Task: estimate the PBEsol on r2SCAN+rVV10 geometries result for a free-standing (011) film of 8 cation layers cut from polar orthorhombic (Pca21) HfO2 (polar axis c, with 1 HF taken up on each face per 37 Å² cell) (remark: not checked against measurements; includes the effect of the field from its faces' net charge; it may have no barrier to the lower form; only metastable).
Answer: slab energy in excess of the bulk crystal and free HF at 0 K, divided by the total area of both surfaces 0.701 J/m^2 and excess energy over the bulk monoclinic (P21/c) polymorph and free HF molecules at 0 K 263.1 meV per cation

Q: What does one-shot HSE06 on r2SCAN+rVV10 orbitals and geometries give for a vacuum-separated Hf0.5Zr0.5O2 (111) slab containing 5 cation planes and constructed from the non-centrosymmetric orthorhombic structure (space group Pca2_1) (polar c axis, layer-by-layer Hf/Zr ordering, OH⁻ and H⁺ adsorbed on the positive and negative faces respectively, each at 2 per 45 Å²) (remark: not checked against measurements; includes the effect of the field from its faces' net charge; it may have no barrier to the lower form; only metastable)?
A: The slab energy in excess of the bulk crystal and free H2O at 0 K, divided by the total area of both surfaces is 0.799 J/m^2, the excess energy over the bulk monoclinic (P21/c) polymorph and free H2O molecules at 0 K is 292.4 meV per cation and the adsorption energy ΔE_ads of H2O on the bare slab, normalized per pair of surface charges added (negative if stabilizing) is -1.407 eV.

Q: What does PBEsol on r2SCAN+rVV10 geometries give for a vacuum-separated ZrO2 (001) slab containing 6 cation planes and constructed from the non-centrosymmetric orthorhombic structure (space group Pca2_1) (polar c axis, 2 HCl adsorbed on each surface per 27 Å² cell, surfaces labeled by the as-cut polarization) (remark: not checked against measurements; the film left that phase as it relaxed, and what it became depends on the search)?
A: The slab energy in excess of the bulk crystal and free HCl at 0 K, divided by the total area of both surfaces is -0.226 J/m^2 and the excess energy over the bulk monoclinic (P21/c) polymorph and free HCl molecules at 0 K is -10.6 meV per cation.